1T-HfS2 (space group P-3m1), I on S's site by r2SCAN+rVV10 with HSE06 band edges (remark: a further charge may be stable; this method missed its lab check) => highest stable defect charge state 1 e, lowest stable charge state 0.00 e
alpha-quartz O2Si, hafnium–hafnium defect pair (HfSi–HfSi), lowest-energy configuration for each charge state by DD-r2SCAN (remark: the supercell may bias an open shell's anisotropy; not checked against measurements) => strain derivative of the defect formation energy, dE_f/dε, for biaxial tension in the (001) plane, q = -1, E_F at the VBM -204 meV/%, strain derivative of the defect formation energy for uniaxial stress along [100] (tensile strain positive), charge state -1, E_F at the VBM, minimum over defect orientations -143 meV/%, formation energy change per unit tensile strain under [100] uniaxial stress, highest value over orientations, q = -1, E_F at the valence band maximum -52 meV/%
(Li, Y)-codoped w-ZnO with Li on 8.33% and Y on 8.33% of cation sites, fully relaxed, single Zn40Li4Y4O48 SQS by r2SCAN+rVV10 (remark: not checked against measurements) => ε_11^S (static, ⊥ c) 9.12, c-axis static dielectric constant, strain-clamped 11.99
amorphous indium gallium zinc oxide with an atomic ratio of In:Ga:Zn = 4:2:3, O atom (neighbours Zn at 2.01 Å (which has 5 O), In at 2.15 Å (5 O), In at 2.22 Å (6 O), In at 2.24 Å (5 O)), defect-free, melt-quenched sample 5, broadened by 1 eV, energy scale aligned to the experimental peak of ZnO by LAK with a full core hole on r2SCAN geometries (remark: not checked against measurements; a learned potential made the glass) => absolute height of the 1st of 3 peaks in the oxygen K-edge absorption spectrum 1.20 Mb, O K-edge XAS intensity at the top of peak 2 of 3 (as a cross section) 0.56 Mb, O K-edge XANES peak cross-section (peak 3 of 3) 0.55 Mb
reaction Al(N(CH3)2)2(acac)* → Al(N(CH3)2)2* + acac* on Al-terminated NiAl(100), acac: acetylacetonate by rev-vdW-DF2 (remark: this method missed its lab check; DFT didn't follow the whole path) => activation energy from the adsorbed reactant 1.13 eV, apparent activation barrier, referenced to the gas-phase reactant -2.98 eV
AlN, germanium–sulfur defect pair (GeAl–SN), charge -1, spin 1/2, about Cs symmetry, nucleus: Al with 4 N at 1.86 to 1.91 Å, 3.18 Å from the atom with the most spin, mean of 2 alike by PBEsol on HSE06 geometries (remark: the isotropic part lacks core polarization) => ²⁷Al isotropic hyperfine coupling constant 9.98 MHz, axial part b of the aluminum-27 hyperfine interaction (A∥ = A_iso + 2b) 0.45 MHz
subsurface F interstitial in CoSi(100) (Co/Si termination), areal fluorine concentration 1.3 nm⁻², lowest-energy configuration with the atom in the first 2.15 Å below the surface by rev-vdW-DF2 => z(F) − z(top atoms of clean surface) -2.00 angstrom, shortest d(F–Si) 1.81 angstrom, shortest d(F–Co) 1.96 angstrom, F Bader charge -0.88 e
Pca2₁ Hf0.5Zr0.5O2 with 12.5% Ho on cation sites, compensated by vacancies on 3.12% of O sites, zero stress, single Hf14Zr14Ho4O62 SQS, single domain, axis 1 ∥ long axis, axis 3 ∥ P (fluorite reference) by PBEsol (remark: not checked against measurements) => C11 322 GPa, C22 368 GPa, C33 371 GPa, C23 130 GPa, C13 115 GPa, C12 141 GPa
MoS2, recoiling S atom, 2H polytype, bonded to 3 Mo, 150-atom cell at 0 K, at r2SCAN+rVV10's lattice, kicked along [-0.11 -0.89 1 -0.55], 104° from pointing at a bonded neighbour, on a line that passes 1.1 Å from the S atom 4.7 Å ahead, one trajectory after a recoil of 14.3 eV by r2SCAN molecular dynamics => potential energy relative to the perfect crystal at 39.93 fs 10.00 eV, potential energy relative to the perfect crystal at 61.12 fs 10.36 eV, potential energy relative to the perfect crystal at 90.46 fs 9.76 eV, potential energy relative to the perfect crystal at 132.38 fs 10.76 eV, potential energy relative to the perfect crystal at 200.55 fs 10.70 eV, potential energy relative to the perfect crystal at 295.64 fs 9.40 eV
amorphous indium gallium zinc oxide with an atomic ratio of In:Ga:Zn = 2:1:1, Zn atom (bonded to 4 O; 3.54 Å from the defect) at an O vacancy (charge 0; the missing O was bonded to 3 In and 1 Zn; nearest metals Zn at 1.5 Å, In at 2.1 Å, In at 2.1 Å, In at 2.6 Å and In at 3.5 Å) by r2SCAN (remark: such values missed their lab check; a learned potential made the glass; it may ionize in a larger cell; the sign means little, as η is near 1) => ⁶⁷Zn NMR quadrupolar coupling parameter C_Q -14.8 MHz, quadrupolar asymmetry 0.99
Ga3AlP4 (space group P-43m), interstitial Mo, an ordered alloy by DD-RSH-CAM => nearest-neighbour Mo–Ga distance, charge state +3 2.64 angstrom, nearest-neighbour Mo–Al distance, charge state +2 2.56 angstrom, nearest-neighbour Mo–Al distance, charge state +1 2.55 angstrom, nearest-neighbour Mo–Ga distance, charge state 0 2.52 angstrom
diamond cubic Si (space group Fd-3m), Au on Si's site next to Sn on Si's site, charge +1, spin 1, about C3v symmetry, nucleus: Au with 3 Si at 2.42 Å and 1 Sn at 2.70 Å, part of the defect and with the most spin by HSE06 (remark: transition-metal guests' couplings missed their lab check; the ground state is unsure; the orbital term is left out, and may be large) => isotropic hyperfine parameter a for ¹⁹⁷Au -34.9 MHz, ¹⁹⁷Au anisotropic hyperfine coupling b (A_∥ = a + 2b) -10.7 MHz
Si-Ge bond breaking by OH⁻(aq) in SiGe modeled as a Si(GeH3)(OH)2-GeH3 cluster, associative attack at 1 molar etchant, with 4 more water molecules included explicitly by ωB97M-V/C-PCM//B3LYP-D4 (remark: this method missed its lab check; in ωB97M-V/SMD it lies below a neighboring minimum, so is no barrier from that side) => ΔG of TS2 vs. separated reactants (Si–Ge cleavage, 25 °C) -10.5 kJ/mol
amorphous In-Zn oxide (In:Zn = 1:5), O atom (of a hydroxyl; neighbours Zn at 1.99 Å (which has 4 O), Zn at 2.04 Å (4 O), Zn at 2.16 Å (5 O); H at 1.024 Å; 1.02 Å from the defect) at interstitial H (charge +1; as a hydroxyl; nearest metals Zn at 2.2 Å, Zn at 2.4 Å, Zn at 2.5 Å, Zn at 2.6 Å and Zn at 3.0 Å) by LAK with a full core hole on r2SCAN geometries (remark: such values missed their lab check; a learned potential made the glass; includes a lasting rearrangement of the glass) => O K-edge NEXAFS onset shift referenced to the same atom without the defect 1.49 eV, change in oxygen K-edge X-ray absorption centroid energy from that of the same atom without the defect 1.26 eV
amorphous In-Ga-Zn oxide (In:Ga:Zn = 1:2:1), In atom (bonded to 5 O; to 6 O without the defect; 2.50 Å from the defect) at an O vacancy with two H 2.2 and 4.7 Å away (charge +2; as one H on metal and a hydroxyl; the missing O was bonded to 2 In, 1 Ga and 1 Zn; the metals nearest to the vacant site are Zn at 2.0 Å, Ga at 2.1 Å, In at 2.5 Å, In at 2.9 Å and Ga at 3.2 Å) by r2SCAN (remark: such values missed their lab check, which had only other elements; a learned potential made the glass) => C_Q (e²qQ/h) of ¹¹⁵In -423 MHz, quadrupolar asymmetry 0.38
ZrSSe (Se-Zr-S from the bottom) on PtSe2 bilayer with the PtSe2 layer on AbC and the ZrSSe layer on BcA sites, stacking sequence read from the bottom up, capital letters denote anions, lattice-matched by strain by r2SCAN+rVV10 (remark: not checked against measurements) => interlayer sliding energy measured from the AbC AbC registry 21.53 meV per unit cell, perpendicular distance between facing atomic planes of neighbouring layers 3.190 angstrom, electrostatic potential difference (vacuum above minus vacuum below) 42.1 mV, rigid-layer shear mode frequency 12.6 cm-1, interlayer breathing mode of rigid layers 29.7 cm-1, areal density of electrons transferred from the bottom to the top layer 0.16 ×10¹² cm⁻²